When Y3NiIr2Al3 in P-62m is calculated with r²SCAN, the colour CIELAB (L*) is 79, the colour CIELAB (a*) is 4, the colour CIELAB (b*) is 0.00 and the colour CIELAB (C*) is 4. When Nb₂Ni₉Ga intermetallic in P4/mmm, no. 123 is calculated with r²SCAN, the electrons per atom (filled shells, Ga 4p) is 2.7 and the band centre from the Fermi level (filled shells, Ga 4p) is -4.53 eV. We ran r2SCAN+rVV10 on C₉H₁₄CdN₃NaO₁₀ in P-1, no. 2 and found that its elastic constant (C44) is 13.3 GPa, its elastic constant (C55) is 9.6 GPa, its elastic constant (C66) is 17.8 GPa, its elastic constant (C14) is 6.3 GPa, its elastic constant (C15) is 4.1 GPa and its elastic constant (C16) is 4.4 GPa. When Ca3InP in C2/m is calculated with r2SCAN+rVV10, the field gradient Vzz (In) is -8.15 ×10²¹ V/m², the field gradient's asymmetry (In) is 0.82, the quadrupole coupling size (In) is 152 MHz, the highest NQR line (In) is 23.9 MHz, the field gradient Vzz (P) is -1.10 ×10²¹ V/m² and the field gradient's asymmetry (P) is 0.22. When Sb₃SBr₇ in Cm, no. 8 is calculated with HSE06, the theoretical least direct gap is 2.77 eV, the theoretical band gap with spin-orbit coupling is 2.41 eV and the theoretical least direct gap with spin-orbit coupling is 2.67 eV. When La₂Pt₃Al₄Ge (lanthanum platinum aluminum germanide) in P-4m2, no. 115 is calculated with r²SCAN, the reflectance (450 nm) is 51 %, the reflectance (550 nm) is 50 %, the reflectance (633 nm) is 55 % and the reflectance (650 nm) is 55 %. When RbLi₂InCl₆ (rubidium lithium indium chloride) in R-3, no. 148 is calculated with r2SCAN+rVV10, the energy above hull is 15 meV/atom, the cohesive energy is 3.37 eV/atom and the density is 2.60 g/cm³. We ran r²SCAN on hafnium dioxide in Pmn2₁, no. 31 and found that its electron mass (along a) is 0.76 m_e, its electron mass (along c) is 0.92 m_e and its electron mass (along b) is 30 m_e. When NaBiP4O12 in P21/c is calculated with r²SCAN, the electron density of states mass is 1.2 m_e, the effective density of conduction states at 300 K is 3.3e+19 per cm³, the distance to the next conduction band is 0.03 eV, the hole mass is 16 m_e, the hole density of states mass is 11 m_e and the effective density of valence states at 300 K is 9.5e+20 per cm³. When iron(III) oxyfluoride in Pnma, no. 62 is calculated with r2SCAN+U, the volume is 12.0 Å³/atom. We ran r²SCAN on Mg₂Pd₂Pt₄B (magnesium palladium platinum boride) in I4/mmm, no. 139 and found that its theoretical band gap with spin-orbit coupling is 0.00 eV. When Y₄Sc₃Pd₂ intermetallic in C2/m, no. 12 is calculated with r²SCAN, the plasma frequency is 1.58 eV, the rms Fermi velocity is 1.47 ×10⁵ m/s, the resistivity times mean free path is 32.6 ×10⁻¹⁶ Ω m², the lowest plasma frequency is 1.07 eV, the highest plasma frequency is 2.15 eV and the resistivity times mean free path along best axis is 20.3 ×10⁻¹⁶ Ω m².